Computed values

compound  symmetry  functional  ε_s
LiO  P4₂/mnm, #136  LDA  6